H6MgO16S4 (P21/c) | r2SCAN+rVV10 | electron effective mass along the b axis 0.54 mₑ | electron mass 10° off the [10−1] direction 0.55 mₑ | electron mass 14° off the [101] direction 0.57 mₑ
15R-SiC (R3m) | r²SCAN | me* 0.36 mₑ; vs measured: electron mass 1 m_e (15R)
CCrGaMn (P63mc) | r²SCAN | mean atoms-in-molecules (AIM) charge on Cr 0.99 e | mean atoms-in-molecules (AIM) charge on Mn 0.87 e | mean atoms-in-molecules (AIM) charge on Ga -0.35 e | mean atoms-in-molecules (AIM) charge on C -1.50 e
Ga2RuSc2 (C2/m) | r²SCAN | dNN(Ru–Ga) 2.48 Å | nearest-neighbour Ga–Ga distance 2.58 Å | dNN(Sc–Ru) 2.70 Å